{"compound": "Ca3DyS4", "space_group": "Pmmm", "method": "r2SCAN", "remark": "100% if the elements aren't told apart", "fraction of the Wulff shape covered by the predominant {hkl} family [%]": 67}
{"compound": "Ba4Nb14O23", "space_group": "Cmmm", "method": "r2SCAN", "elongation of the crystal's equilibrium form": 1.22, "flatness of the equilibrium crystal habit": 1.26, "fraction of the Wulff shape covered by the predominant {hkl} family [%]": 27, "mean surface energy of the equilibrium morphology [J/m²]": 1.21, "formation energy of a 5-nanometer particle [eV per atom]": -2.609, "Wulff shape sphericity Ψ": 0.86}